At the vdW-DF3-opt1 level, In substituting for Mg in MgCu2Zn4 in I4/mmm (1 in 4) shows a substitution energy of 0.82 eV.
According to PET-OMat-S (machine-learned potential), Fe on the Pt site (Fe_Pt) (next to 3 Hf, 1 In and 8 Pt) in monoclinic HfPt4In in #11 (1 in every 16 substituted) has a substitution energy of 1.08 eV.
At the r2SCAN level, Sn on the P site (Sn_P) in montebrasite (LiHAlPO5) (1 in every 4 substituted) shows a substitution energy of 7.12 eV.
According to r2SCAN, In substituting for Ag in FePd9Ag2 in P4/mmm (1 in 4) has a substitution energy of -1.69 eV.
At the HSE06 level, Zr on the Sc site (Zr_Sc) in a sheet of ScOBr (1 in every 8 substituted) shows a substitution energy of 2.27 eV.
According to r²SCAN-L, Ag on the Pt site (Ag_Pt) in rhombohedral Mg4Pt2PdAu in #166 (1 in every 8 substituted) (remark: doubtful: it includes the strain energy of another functional's geometry) has a substitution energy of 1.40 eV.
At the r²SCAN+D3(BJ) level, Br on the Te site (Br_Te) in rhombohedral ZnSb2Te in #160 (1 in every 7 substituted) shows a substitution energy of -0.26 eV.
According to AM05, Ge on the Tl site (Ge_Tl) in cubic Li3Tl in #225 (1 in every 8 substituted) (remark: doubtful: it includes the strain energy of another functional's geometry) has a substitution energy of -0.29 eV.
According to LDA, Si substituting for P in CdGePAs in Cc (1 in 8) (remark: doubtful: it includes the strain energy of another functional's geometry) has a substitution energy of 1.29 eV.
At the optB88-vdW level, P substituting for O in Li5AuO4 in C2/m (1 in 16) (remark: doubtful: it includes the strain energy of another functional's geometry) shows a substitution energy of 5.53 eV.
At the MS-B86bl level, Cd on the Ag site (Cd_Ag) in rhombohedral SrMg4AgZn2 in #166 (1 in every 4 substituted) (remark: doubtful: it includes the strain energy of another functional's geometry) shows a substitution energy of 0.28 eV.
At the PBEsol level, Gd on the La site (Gd_La) in 3R-LaCuO2 (1 in every 13 substituted) shows a substitution energy of -0.02 eV.
At the PBEsol level, Ba on the La site (Ba_La) in tetragonal SrLa2S2F4 in #139 (1 in every 10 substituted) shows a substitution energy of 2.42 eV.
At the rVV10 level, Bi on the Se site (Bi_Se) (site 3 of 4) in trigonal Hf3TiSe4Te4 in #156 (1 in every 12 substituted) shows a substitution energy of 2.62 eV.
According to PET-OMat-S (machine-learned potential), Ba on the Ca site (Ba_Ca) in orthorhombic Ca2AgGa6Sn in #21 (1 in every 6 substituted) has a substitution energy of -0.26 eV.
According to PET-OMat-S (machine-learned potential), Fe on the Co site (Fe_Co) in cubic HfCo2 in #227 (1 in every 16 substituted) has a substitution energy of 0.07 eV.